* a-SiO2 with an OH site density of 4.1 sites/nm², tris(dimethylamino)silane adsorbed on a full inhibitor layer of (dimethylamino)trimethylsilane (bound by SiMe3(NMe2) + H* → SiC3H9* + C2H7N; 2.8 per nm²), 1.45 nm² periodic slab model: r²SCAN+rVV10 (remark: not checked against measurements; one patch of a glass that a learned potential made; the slab has a lower form) molecular adsorption energy (negative if bound) -0.62 eV
* indium gallium zinc oxide (space group No. 160), Ca-on-Ga substitution: DFT-HSE06 (remark: not checked against measurements) zero phonon line (electron capture at charge 0) 2.46 eV, relaxation energy (electron capture at charge 0) 0.97 eV, mean phonon energy (electron capture at charge 0) 47 meV, lower bound on the Huang Rhys factor (electron capture at charge 0) 20.7, classical barrier to nonradiative capture (electron capture at charge 0) 0.58 eV, emission peak if radiative (electron capture at charge 0) 1.49 eV